Calculated properties

the gas-phase dissociative ionization e⁻ + GeMe(NMe2) → Ge(NMe2) + CH3⁺ + 2 e⁻ was studied in B2GP-PLYP-D3(BJ)//ωB97X-D3(BJ) (remark: not checked against measurements), where its thermodynamic threshold (T = 0 K) equals 12.43 eV.

gas-phase dissociative attachment (e + GeCl3(NiPr2) → NiPr2⁻ + GeCl3) was studied in PBE0-D3(BJ)//ωB97X-D3(BJ) (remark: not checked against measurements), where its thermodynamic threshold (T = 0 K) equals 2.24 eV.

the ionizing electron–Si(NC4H8) collision yielding neutral Si, a rearranged NC4H8 cation and 2 free electrons in the gas phase (ligand: pyrrolidino) was studied in r2SCAN-D4//ωB97X-D3(BJ) (remark: not checked against measurements), where its thermodynamic threshold (T = 0 K) equals 9.12 eV.

dissociative ionization of gaseous PdBr by electron impact to give Pd + Br⁺ + 2 e⁻ was studied in ωB97M-V//ωB97X-D3(BJ) (remark: not checked against measurements; includes a large, rough spin-orbit shift), where its thermodynamic threshold (T = 0 K) equals 13.98 eV.

Within CCSD(T)//ωB97X-D3(BJ), Cl⁻ formation from gaseous IrFCl2 by electron-induced ion-pair dissociation, leaving IrFCl⁺ (remark: not checked against measurements) is found to have a thermodynamic threshold (T = 0 K) of 9.11 eV.

Within r2SCAN-D4//ωB97X-D3(BJ), the gas-phase ion-pair formation e⁻ + MeOCH2CH2OMe → CH3OCHCH2OCH3⁺ + H⁻ + e⁻ (parent molecule: 1,2-dimethoxyethane) (remark: not checked against measurements) is found to have a thermodynamic threshold (T = 0 K) of 9.52 eV.

Within B2GP-PLYP-D3(BJ)//ωB97X-D3(BJ), gas-phase negative ion formation via e⁻ + CoH2 → CoH + H⁻ (remark: not checked against measurements; spin-contaminated; an electronic state is unsure) is found to have a thermodynamic threshold (T = 0 K) of 2.34 eV.

Within B2GP-PLYP-D3(BJ)//ωB97X-D3(BJ), the gas-phase dissociative ionization e⁻ + SiMe2(NEt2) → SiMe2⁺ + NEt2 + 2 e⁻ (remark: not checked against measurements) is found to have a thermodynamic threshold (T = 0 K) of 10.58 eV.

Within CCSD(T)//ωB97X-D3(BJ), the gas-phase dissociative ionization e⁻ + SnF3Br → SnF2Br⁺ + F + 2 e⁻ (remark: not checked against measurements) is found to have a thermodynamic threshold (T = 0 K) of 13.93 eV.

Within PBE0-D3(BJ)//ωB97X-D3(BJ), the ionizing electron–Si2H3 collision in the gas phase that yields the SiH2 cation, a neutral SiH fragment and 2 free electrons (parent molecule: disilenyl radical) (remark: not checked against measurements) is found to have a thermodynamic threshold (T = 0 K) of 11.61 eV.

the gas-phase dissociative ionization e⁻ + ZnMeEt → ZnEt⁺ + CH3 + 2 e⁻ was studied in PBE0-D3(BJ)//ωB97X-D3(BJ) (remark: not checked against measurements), where its thermodynamic threshold (T = 0 K) equals 9.96 eV.

Within B2GP-PLYP-D3(BJ)//ωB97X-D3(BJ), the gas-phase dissociative ionization e⁻ + Sn(tBu)(NMe2)2 → Sn(tBu)(NMe2)⁺ + NMe2 + 2 e⁻ (remark: not checked against measurements) is found to have a thermodynamic threshold (T = 0 K) of 8.10 eV.

the gas-phase ion-pair formation e⁻ + As(tBu)Cl2 → As(tBu)Cl⁺ + Cl⁻ + e⁻ was studied in PBE0-D3(BJ)//ωB97X-D3(BJ) (remark: not checked against measurements), where its thermodynamic threshold (T = 0 K) equals 7.60 eV.

e + TiF2(OH)2 → F + TiF(OH)2+ + 2e (dissociative ionization, gas phase) was studied in CCSD(T)//ωB97X-D3(BJ) (remark: not checked against measurements), where its thermodynamic threshold (T = 0 K) equals 13.75 eV.

the gas-phase dissociative electron attachment e⁻ + SnMe2(NMe2) → SnMe2 + NMe2⁻ was studied in r2SCAN-D4//ωB97X-D3(BJ) (remark: not checked against measurements), where its thermodynamic threshold (T = 0 K) equals 1.18 eV.

Within B2GP-PLYP-D3(BJ)//ωB97X-D3(BJ), the dissociative attachment process e + GeH3(OH) → H + GeH2(OH)⁻ in the gas phase (remark: not checked against measurements) is found to have a thermodynamic threshold (T = 0 K) of 1.84 eV.

Within r2SCAN-D4//ωB97X-D3(BJ), e + SiF2BrI → F + SiFBrI+ + 2e (dissociative ionization, gas phase) (remark: not checked against measurements) is found to have a thermodynamic threshold (T = 0 K) of 14.20 eV.

Within PBE0-D3(BJ)//ωB97X-D3(BJ), the gas-phase dissociative ionization e⁻ + AlH2Et → AlHEt⁺ + H + 2 e⁻ (remark: not checked against measurements) is found to have a thermodynamic threshold (T = 0 K) of 9.96 eV.

the gas-phase dissociative ionization e⁻ + BCl2(OEt) → BCl(OEt)⁺ + Cl + 2 e⁻ was studied in ωB97M-V//ωB97X-D3(BJ) (remark: not checked against measurements), where its thermodynamic threshold (T = 0 K) equals 11.51 eV.

Within PBE0-D3(BJ)//ωB97X-D3(BJ), the gas-phase ion-pair formation e⁻ + IrCp(CO)(NCMe) → Ir(CO)(NCMe)⁺ + Cp⁻ + e⁻ (NCMe: acetonitrile) (remark: not checked against measurements) is found to have a thermodynamic threshold (T = 0 K) of 8.61 eV.

Within r2SCAN-D4//ωB97X-D3(BJ), the gas-phase dissociative electron attachment e⁻ + InHEt2 → InEt2⁻ + H (remark: not checked against measurements) is found to have a thermodynamic threshold (T = 0 K) of 1.65 eV.

Within B2GP-PLYP-D3(BJ)//ωB97X-D3(BJ), gas-phase negative ion formation via e⁻ + VCl3(SH) → VCl2(SH) + Cl⁻ (remark: not checked against measurements) is found to have a thermodynamic threshold (T = 0 K) of 0.03 eV.

the gas-phase ion-pair formation e⁻ + Se(NMe2)2 → Se(NMe2)⁺ + NMe2⁻ + e⁻ was studied in B2GP-PLYP-D3(BJ)//ωB97X-D3(BJ) (remark: not checked against measurements), where its thermodynamic threshold (T = 0 K) equals 8.96 eV.

Within r2SCAN-D4//ωB97X-D3(BJ), the gas-phase dissociative ionization e⁻ + SiH2Et → SiHEt⁺ + H + 2 e⁻ (remark: not checked against measurements) is found to have a thermodynamic threshold (T = 0 K) of 10.88 eV.